Crystal	Symmetry	System	Method	Remark	Energy of formation [eV]
SnS	P2_1/m, monoclinic	neutral O interstitial (O_{i}), Sn-rich case, periodic cell with 32 atoms	SevenNet-0 (machine-learned potential)	doubtful: it includes the strain energy of another functional's geometry	-0.55